{"formula": "C40 TaSi2", "sg": "P6422", "xc": "GGA-PBEsol", "lattice parameter along the a axis [Å]": 4.765, "unit-cell parameter c [Å]": 6.555, "crystallographic density Dx [g/cm3]": 9.165, "average nearest-neighbor distance [Å]": 2.566, "smallest interatomic separation [Å]": 2.550, "measured": "a = 4.783, c = 6.565 Å (hexagonal), density = 9.14 g/cm³ (given as specific gravity)"}
{"formula": "orthorhombic Ta2HfC3", "sg": "Immm", "case": "Si_C center (site 1 of 2), under -1.5% of biaxial strain in the (001) plane ({110} on the underlying cubic axes), 1 in 15", "xc": "LDA", "lattice parameter along the a axis [Å]": 3.104, "lattice parameter b [Å]": 4.395, "unit-cell parameter c [Å]": 9.713, "mean dopant–neighbour distance over the 6 closest atoms [Å]": 2.379, "relative change in volume per atom [%]": 1.708}